At the r2SCAN meta-GGA level, KBaSnNb₃O₉ (P3m1) shows a magnetic moment of 0.00 μB per atom.

At the r²SCAN+rVV10 level, Bi₃O₄F₂ (P4₂/mnm) shows a magnetic moment of 0.00 μB per atom.

According to r²SCAN+rVV10, Ca2Ti3O8 (R-3m) has a magnetic moment of 0.00 μB per atom.

At the optB88-vdW level, Sr₂Sn (Pnma) shows a magnetic moment of 0.00 μB per atom.

At the r2SCAN meta-GGA level, La₂MoO₆ (I4₁/acd) shows a magnetic moment of 0.00 μB per atom.

At the DFT (PBEsol) level, Ba₂Pd (P4/mmm) shows a magnetic moment of 0.00 μB per atom.

At the r2SCAN meta-GGA level, Ge₃₁Si (I-43m) shows a magnetic moment of 0.00 μB per atom.

According to r2SCAN meta-GGA, BaMg₂WN₄ (P3₁21) has a magnetic moment of 0.00 μB per atom.

At the r²SCAN+rVV10 level, LiSb₃Te₂ (P-3m1) shows a magnetic moment of 0.00 μB per atom.

According to r2SCAN meta-GGA, Si3Te5S (P21/c) has a magnetic moment of 0.00 μB per atom.

At the r²SCAN+rVV10 level, La₃RuN₅ (Pnma) shows a magnetic moment of 0.00 μB per atom.

According to r2SCAN meta-GGA, ScTeS (P-1) has a magnetic moment of 0.00 μB per atom.

At the r2SCAN meta-GGA level, ZrCu (P4/nmm) shows a magnetic moment of 0.00 μB per atom.

At the r²SCAN+rVV10 level, Cd₂In₆Sn₂AsP₉ (C2) shows a magnetic moment of 0.00 μB per atom.

According to r2SCAN meta-GGA, RbSnGe₂As₃ (Pnma) has a magnetic moment of 0.00 μB per atom.

At the r2SCAN meta-GGA level, ordered Ga₀.₅Al₁.₅Te₃ (Pm) shows a magnetic moment of 0.00 μB per atom.

According to optB86b-vdW, Ge2Te3 (P-31m) has a magnetic moment of 0.00 μB per atom.

According to r²SCAN+rVV10, GaSO3Cl2F (Cm) has a magnetic moment of 0.00 μB per atom.

At the r²SCANh level, Ga₂Al₅P₅S₃ (Pmc2₁) shows a magnetic moment of 0.00 μB per atom.

At the r²SCAN+rVV10 level, CsNa₃Ga₄Sb₁₆ (Pm) shows a magnetic moment of 0.00 μB per atom.

At the r²SCAN+U level, BiCuO₂ (R-3m) shows a magnetic moment of 0.00 μB per atom.

At the r2SCAN meta-GGA level, PbLa₂O₅ (Pnma) shows a magnetic moment of 0.00 μB per atom.

According to HSE06 hybrid DFT, Sr6SnO8 (Fm-3m) has a magnetic moment of 0.00 μB per atom.

According to r²SCAN+rVV10, Bi₉Te (R3m) has a magnetic moment of 0.00 μB per atom.

According to r2SCAN meta-GGA, CaNd₃Sc₄Te₈ (P-3m1) (remark: 4f moments left out) has a magnetic moment of 0.00 μB per atom.

According to r2SCAN meta-GGA, Sc₅Si₂S₃ (Cmmm) has a magnetic moment of 0.00 μB per atom.

According to r²SCAN+U, CuNi₃O₄ (Cmmm) (remark: the magnetic order is undecided) has a magnetic moment of 0.00 μB per atom.

At the r2SCAN meta-GGA level, ScMnPd₂Sb₂ (P-4m2) shows a magnetic moment of 0.71 μB per atom.

According to r²SCAN+rVV10, Si3O6Se (Cm) has a magnetic moment of 0.00 μB per atom.

At the DFT (PBEsol) level, PbLuMn₂Te₈ (P4mm) shows a magnetic moment of 0.00 μB per atom.

At the r2SCAN meta-GGA level, beryllium silicate (Be₂SiO₄) (I-42d) shows a magnetic moment of 0.00 μB per atom.

At the r2SCAN meta-GGA level, Mo₂AlGe₃ (P4mm) shows a magnetic moment of 0.00 μB per atom.